Computed values

intermediate minimum on the potential energy surface for the gas-phase oxidative addition W(CO)₅ + GeH₄ → WH(GeH₃)(CO)₅, singlet state, old and new bonds both present / ωB97X-D3(BJ) / Ge-H distance (bond that the reaction breaks) 1.70 Å / Ge-H Mayer bond order (bond that the reaction breaks) 0.47 / W-Ge distance (bond that the reaction forms) 2.78 Å / W-Ge Mayer bond order (bond that the reaction forms) 0.47 / W-H distance (bond that the reaction forms) 1.83 Å / W-H Mayer bond order (bond that the reaction forms) 0.41
gaseous GeH3(hmds)⁺, doublet, cation of: (bis(trimethylsilyl)amino)germane / ωB97X-D3(BJ) / Ge-H distance (center to ligand) 1.525 Å / Ge-N distance 1.917 Å / smallest H-Ge-H angle 113 degrees / largest H-Ge-H angle 114 degrees / smallest H-Ge-N angle 104 degrees / largest H-Ge-N angle 107 degrees